Simulation summary

Y3MnAl3Ge2 (yttrium manganese aluminum germanide) (#189) by PBEsol -> calculated electronic band gap 0.00 eV
intermetallic Y4Ru2Ag, (0001)-oriented slab, roughly 8 angstroms thick, using the ordered phase's crystallographic axes, outermost yttrium atoms replaced by lanthanum by HSE06 -> calculated electronic band gap 0.00 eV
intermetallic Fe2Co3Ni4 (#12) by HISS -> calculated electronic band gap 0.00 eV
EuCrO3 (Pnma), (100) surface, 8.1 Å film by HSE06 (remark: not the ground state; doubtful) -> calculated electronic band gap 0.93 eV
intermetallic NbPt2 (#71) by HSE06 -> calculated electronic band gap 0.00 eV
Tl2HgBr4 (thallium mercury bromide) (#12), (001) face, thickness t = 7.4 Å by HSE06 -> calculated electronic band gap 3.49 eV
ZrTiAs2 (zirconium titanium arsenide) (#186), (11-20) face, thickness t = 9.2 Å by HSE06 -> calculated electronic band gap 0.00 eV
intermetallic Pd4AgSn, (100)-oriented slab, roughly 8 angstroms thick, using the ordered phase's crystallographic axes, outermost palladium atoms replaced by copper by r2SCAN -> calculated electronic band gap 0.00 eV